Calculated properties

Calculations on AuCdCuSiTe4 (No. 82) with DFT-PBEsol (remark: without LO-TO splitting) yield a highest phonon wavenumber at q = 0 (without LO–TO splitting) of 337 cm⁻¹.
With HSE12, we obtain for MnSe4Te2W2 (No. 156) (remark: not the ground state) a net magnetic moment μ of 0.37 μB/atom.
Calculations on Hf2ZrS4Se2 (Cm) with r²SCAN+rVV10 yield an E_form of -1.77 eV atom⁻¹.
Calculations on ordered In0.5Al0.5Sb (No. 59) with DFT-PBEsol yield an E_form of 0.01 eV atom⁻¹.